First-principles data

Compound & Space group & Functional & Modulus of elasticity in shear [GPa] & Young modulus [GPa] \\
\hline
omeiite (OsAs2) & Pnnm & DFT-r2SCAN & 134 & 322 \\
W$_{5}$Be$_{2}$Si & I4/mcm & DFT-r2SCAN & 181 & 448 \\
Mg$_{2}$VO$_{3}$ & C2/m & r²SCAN+U & 124 & 300 \\
PdGeSe & Pca2$_{1}$ & r²SCAN+rVV10 & 58 & 148 \\
FeCoNiGa & F-43m & DFT-r2SCAN & 80 & 210 \\
GaRe2Se5 & P-1 & r²SCAN+rVV10 & 21 & 55 \\
Li$_{3}$Mn$_{3}$Sn$_{2}$ & P$\bar{3}$m1 & DFT-r2SCAN & 35 & 85 \\
Cu3TiTa3O11 & C2 & DFT-r2SCAN & 65 & 177 \\
CaCu$_{2}$O$_{4}$ & I4$_{1}$/a & DFT-r2SCAN & 60 & 156 \\
MgInAlS4 & Imma & r²SCAN+rVV10 & 40 & 104 \\
Sc$_{4}$NbV$_{3}$Ir$_{8}$Sb$_{8}$ & P$\bar{4}$ & DFT-r2SCAN & 69 & 182 \\
Mg$_{6}$GaGe$_{2}$ & P$\bar{6}$2m & DFT-r2SCAN & 29 & 75 \\